{"compound": "Ba2O5Y2", "space_group": "Ima2", "method": "r2SCAN", "highest Γ-point phonon frequency of the simulation cell [1/cm]": 646.8}
{"compound": "BeCuF4", "space_group": "P21/c", "method": "r2SCAN", "highest Γ-point phonon frequency of the simulation cell [1/cm]": 706.4, "largest local spin magnetic moment μ_spin [μ_B]": 0.795}
{"compound": "nickel(II) oxide", "space_group": "R-3m", "system": "uniaxial strain ∥ [1-100]: -3%", "experimental value": "unstrained NiO (rhombohedral, R-3m): ordered moment = 2 μB (for Ni, neutron diffraction)", "method": "r2SCAN", "highest Γ-point phonon frequency of the simulation cell [1/cm]": 525.8, "largest local spin magnetic moment μ_spin [μ_B]": 1.586, "ΔE vs. the undeformed cell [meV/atom]": 6.177, "applied uniaxial stress (σ > 0 for tension) [GPa]": -7.246}
{"compound": "O8Si3Sn", "space_group": "P3", "method": "r2SCAN", "highest Γ-point phonon frequency of the simulation cell [1/cm]": 1231}
{"compound": "PbSbO2Br", "space_group": "P21/m", "method": "PBEsol", "highest Γ-point phonon frequency of the simulation cell [1/cm]": 555.7}
{"compound": "CdCu2SSe3Sn", "space_group": "Cm", "method": "r2SCAN", "highest Γ-point phonon frequency of the simulation cell [1/cm]": 309.4}
{"compound": "NiPd3Si8", "space_group": "Pm-3m", "method": "PBEsol", "highest Γ-point phonon frequency of the simulation cell [1/cm]": 375.2}
{"compound": "GaP4Sr2Tl3", "space_group": "Cm", "method": "PBEsol", "remark": "doubtful: it relaxed to a cell whose proportions differ from the given one's by over 8%", "highest Γ-point phonon frequency of the simulation cell [1/cm]": 289.9, "mixing energy relative to SrGa2P2 and SrTl2P2 in the R-3m structure [meV/atom]": 10.12}
{"compound": "Pb2SSe", "space_group": "P4mm", "method": "rVV10", "highest Γ-point phonon frequency of the simulation cell [1/cm]": 196.3}
{"compound": "CuTi2Zr3", "space_group": "P4/mmm", "method": "MACE-MPA-0 (machine-learned potential)", "highest Γ-point phonon frequency of the simulation cell [1/cm]": 192.3}
{"compound": "LaMoN3", "space_group": "P21/m", "method": "PET-OMAD-S (machine-learned potential)", "highest Γ-point phonon frequency of the simulation cell [1/cm]": 891.8}
{"compound": "Ba2O6PbSn", "space_group": "C2/m", "method": "LDA", "highest Γ-point phonon frequency of the simulation cell [1/cm]": 680.5}
{"compound": "AlGa2InN2P2", "space_group": "Pm", "method": "PBEsol", "highest Γ-point phonon frequency of the simulation cell [1/cm]": 541.9, "mixing energy relative to Ga3AlN2P2 and In3AlN2P2 in the Amm2 structure [meV/atom]": 11.35}
{"compound": "S2Sc2Se2Sr", "space_group": "Cccm", "method": "PET-OMAD-S (machine-learned potential)", "highest Γ-point phonon frequency of the simulation cell [1/cm]": 374.2}
{"compound": "N2OZr2", "space_group": "C2/m", "method": "HSE06", "highest Γ-point phonon frequency of the simulation cell [1/cm]": 703.4}
{"compound": "antifluorite Li2Te", "space_group": "Fm-3m", "method": "r2SCAN", "highest Γ-point phonon frequency of the simulation cell [1/cm]": 400.0}
{"compound": "AlIn3O4", "space_group": "Amm2", "method": "PBEsol+D3(BJ)-ATM", "highest Γ-point phonon frequency of the simulation cell [1/cm]": 644.8, "mixing energy relative to InO and AlO in the I4/mmm structure [meV/atom]": -20.35}
{"compound": "MgTi2O4", "space_group": "Cmcm", "method": "MACE-MPA-0 (machine-learned potential)", "highest Γ-point phonon frequency of the simulation cell [1/cm]": 568.0}
{"compound": "PtS2SeSnTe", "space_group": "C2/m", "method": "r2SCAN+D3(BJ)", "highest Γ-point phonon frequency of the simulation cell [1/cm]": 313.0, "mixing energy relative to SnPtS2Te2 and SnPtS2Se2 in the P2/m structure [meV/atom]": -0.478}
{"compound": "In2OTe2", "space_group": "I41md", "method": "PBEsol", "highest Γ-point phonon frequency of the simulation cell [1/cm]": 653.1}
{"compound": "Cu2S2SeZr", "space_group": "Cm", "method": "r2SCAN", "highest Γ-point phonon frequency of the simulation cell [1/cm]": 354.4, "mixing energy relative to Cu2ZrS3 and Cu2ZrSe3 in the C2/m structure [meV/atom]": 1.638}
{"compound": "antifluorite distrontium silicide", "method": "PBEsol", "highest Γ-point phonon frequency of the simulation cell [1/cm]": 216.1}
{"compound": "PbPt2Sn", "space_group": "P-6m2", "method": "MACE-MPA-0 (machine-learned potential)", "highest Γ-point phonon frequency of the simulation cell [1/cm]": 161.3, "mixing energy relative to PtSn and PtPb in the P63/mmc structure [meV/atom]": 8.790}
{"compound": "Ga2Li2S3Se", "space_group": "C2", "method": "HSE06", "highest Γ-point phonon frequency of the simulation cell [1/cm]": 371.2, "mixing energy relative to LiGaS2 and LiGaSe2 in the I-42d structure [meV/atom]": 3.735}